Computed values

Formula  Symmetry  Functional  Electrons per atom (filled shells, Ta 5d)  Band centre from the valence band top (filled shells, Ta 5d) [eV]  Electrons per atom (filled shells, O 2p)  Band centre from the valence band top (filled shells, O 2p) [eV]
Sr4Ta2O9  P2_1/c, #14  DFT-r2SCAN  2.4  -3.12  5.1  -1.67